Computed values

r2SCAN+rVV10 gives bare SrO-terminated tetragonal SrTiO3(001) after adsorption of 14.9 HCl per nm² (A = 1.21 nm² per surface cell) (remark: a lower structure may exist; a rebuilt layer, which a real surface needn't reach) a mean net atomic charge (Bader) before modification, surface O that gains 2 added H neighbors of -1.39 e, a mean net atomic charge (Bader) after modification, surface O with 2 added H neighbors of -1.28 e, a mean length of the intact back bonds to Sr, Ti before the modification (surface O bonded to 2 H of the added atoms) of 2.232 Å and a mean length of the intact back bonds to Sr, Ti after the modification (surface O bonded to 2 H of the added atoms) of 2.438 Å.

r2SCAN+rVV10 gives 4H-polytype SiC(000-1) with a single H on each top C atom, after it has adsorbed 4.1 HF per nm² (A = 0.98 nm² per surface cell) (remark: a rebuilt layer, which a real surface needn't reach; on the hexagonally stacked one of this polytype's two terraces) a mean net atomic charge (Bader) before modification, surface Si that gains 1 added F neighbors of 2.91 e, a mean net atomic charge (Bader) after modification, surface Si with 1 added F neighbors of 3.03 e, an average backbond length to C before the modification for surface Si bound to 1 of the added F (intact backbonds only) of 1.873 Å and an average backbond length to C after the modification for surface Si bound to 1 of the added F (intact backbonds only) of 1.871 Å.